Simulation summary

Within DFT-r2SCAN, InTaO4 in C2/m is found to have a static dielectric constant of 14.5.
Experiment gives LaF3 (hexagonal, P-3c1) a static permittivity of 13. lanthanum fluoride (LaF<sub>3</sub>) in Pmmn was studied in DFT-r2SCAN, where its static dielectric constant equals 20.9.
NdEr<sub>3</sub>S<sub>6</sub> in P2<sub>1</sub>/m was studied in DFT-r2SCAN, where its static dielectric constant equals 15.5.
Cs<sub>3</sub>Fe<sub>2</sub>Br<sub>9</sub> in P6<sub>3</sub>/mmc was studied in r²SCAN+U+rVV10 and HSE06, where its static dielectric constant equals 6.6.
Within r²SCAN and r²SCAN+rVV10, BaAgAuGeSe<sub>4</sub> in C2 is found to have a static dielectric constant of 12.5.
ThNiSn in F-43m was studied in DFT-r2SCAN, where its static dielectric constant equals 30.5.
NaZnHP<sub>2</sub>O<sub>7</sub> in P-1 was studied in DFT-r2SCAN, where its static dielectric constant equals 8.0.
Within DFT-r2SCAN, silicon pyrophosphate (SiP<sub>2</sub>O<sub>7</sub>) in P2<sub>1</sub>/c is found to have a static dielectric constant of 8.1.